When the (110) tetragonal Y4ZnAl surface (#123) (9.9 Å film) is calculated with DFT-r2SCAN, the work function φ is 3.23 eV.
When a (11-20) film of TiVC2 (about 7 Å thick (on the ordered crystal's own axes), with W for the outermost V) is calculated with DFT-HSE06, the work function φ is 4.08 eV.
When the (010) orthorhombic Au2Ag6Sb surface (#71) (4.3 Å film) is calculated with HISS, the work function φ is 3.97 eV.
When the (001) orthorhombic ScPtIn2 surface (#63) (11.4 Å film) is calculated with DFT-r2SCAN, the work function φ is 4.04 eV.
When a (110) film of W6Ag (about 8 Å thick ({521} on the underlying cubic axes), with Ta for the outermost W) is calculated with vdW-DF2, the work function φ is 4.15 eV.
We ran DFT-HSE06 on the (001) monoclinic CrPd3Au surface (#15) (9.0 Å film) (remark: not the ground state) and found that its work function φ is 4.83 eV.
We ran DFT-PBEsol on the (11-20) NiAs-type ScTe surface (#194) (18.2 Å film) and found that its work function φ is 3.43 eV.
When a (10-10) film of La2PdAl6 (about 10 Å thick (on the ordered crystal's own axes), with In for the outermost Al) is calculated with MS0, the work function φ is 3.27 eV.
When Br on the S site (Br_S) (site 1 of 5) in a sheet of TiMo2S5Se (1 in 15) is calculated with DFT-HSE06 (remark: doubtful), the work function φ is 5.81 eV.
We ran TASK on the (10-10) hexagonal MgLaCu2 surface (#194) (7.9 Å film) and found that its work function φ is 2.37 eV.
When the (11-20) trigonal Zr3Ta2AlC2 surface (#156) (4.7 Å film) is calculated with DFT-HSE06, the work function φ is 3.50 eV.
When the (010) surface of MnB4 (Pnnm) (16.0 Å film) is calculated with mBEEF (remark: doubtful), the work function φ is 5.89 eV.
We ran r²SCAN+D3(BJ) on the (010) surface of Al2B3As3Sb2 (Imm2) (3.7 Å film) (remark: doubtful: the cells may differ in a second way, such as a distortion that only some of them made, so their differences needn't come from the stated change) and found that its work function φ is 4.85 eV.
When a neutral Sb vacancy defect (v_Sb) (next to 2 Se and 4 Te) in a sheet of Sb2SeTe2 (20-atom cell) is calculated with LAK (remark: doubtful), the work function φ is 4.94 eV.
We ran DFT-PBEsol on the (110) surface of OsAl (Pm-3m) (6.4 Å film) and found that its work function φ is 4.97 eV.
When a sheet of monoclinic Zr2NbTe6 (#12) (2 layers) is calculated with rVV10, the work function φ is 4.87 eV.
We ran DFT-r2SCAN on the (100) tetragonal Pd4Au4Ag surface (#139) (8.4 Å film) and found that its work function φ is 5.14 eV.
When the (100) tetragonal V7Ge surface (#139) (8.4 Å film) is calculated with vdW-DF2, the work function φ is 4.75 eV.
When a (001) film of ZrGa2Al3 (about 12 Å thick (on the ordered crystal's own axes), with In for the outermost Al) is calculated with DFT (LDA), the work function φ is 4.03 eV.
When the (010) orthorhombic NiCu5Al6 surface (#65) (6.2 Å film) is calculated with r²SCAN+rVV10, the work function φ is 4.76 eV.
When the (100) tetragonal Zr3Al2 surface (#136) (7.6 Å film) is calculated with vdW-DF2, the work function φ is 3.95 eV.
When the (10-10) hexagonal Au3Ag3Al2 surface (#189) (12.5 Å film) is calculated with DFT-r2SCAN, the work function φ is 4.62 eV.
When a (110) film of ZrCu2In (about 9 Å thick, with Au for the outermost Cu) is calculated with DFT (LDA), the work function φ is 4.83 eV.
We ran OFR2 on the (0001) rhombohedral Sc4Ir2Rh surface (#166) (21.9 Å film) and found that its work function φ is 2.83 eV.
We ran MS-PBEl on the (100) tetragonal NiCu2Al surface (#119) (7.2 Å film) and found that its work function φ is 4.47 eV.
When the (101) surface of Nb5S4 (I4/m) (6.2 Å film) is calculated with AM05, the work function φ is 3.40 eV.
We ran DFT (LDA) on the (10-10) surface of RhCo (P-3m1) (9.0 Å film) and found that its work function φ is 4.78 eV.
When neutral antisite Te on the I sublattice (Te_I) in a sheet of CoTeI (36-atom cell) is calculated with DFT-PBEsol, the work function φ is 5.01 eV.
We ran SCAN+rVV10 on the (0001) rhombohedral SrCa8Pd6 surface (#148) (12.0 Å film) and found that its work function φ is 2.63 eV.
When the (0001) surface of Ba3Sr3Ca (P63/m) (6.9 Å film) is calculated with DFT-r2SCAN, the work function φ is 2.42 eV.
We ran r²SCAN+rVV10 on Nb on the W site (Nb_W) in a sheet of WMoSSe3 (1 in 6) (remark: doubtful) and found that its work function φ is 5.87 eV.
We ran DFT-PBEsol on the (110) tetragonal LuFeNO surface (#123) (6.9 Å film) and found that its work function φ is 3.04 eV.